First-principles data

Crystal; Space group; Case; Functional; Ionization potential [eV]
Sc2InGaO6; No. 164; (10-10) facet, 11.7 Å thick; WC; 5.40